Computed values

With GGA-PBE, we obtain for the (11-20) surface of Sc2GaAlN4 (P3m1) (8.3 Å film) (remark: doubtful: it includes the strain energy of another functional's geometry) a specific surface energy of 1.48 J/m2.
Calculations on a neutral Se-on-S antisite (site 3 of 4) in a sheet of Sn3S4Se2 (27-atom cell) with HSE06@PBE (remark: doubtful) yield a CBM depth below vacuum of 4.71 eV.